- huntite-type Fe₃LaB₄O₁₂, neutral missing B atom (VB) (site 2 of 2), 40 atoms/cell: DFT-LDA (remark: not the ground state) total spin moment per cell 27 μ_B, max. atomic spin moment ms 4.175 μ_B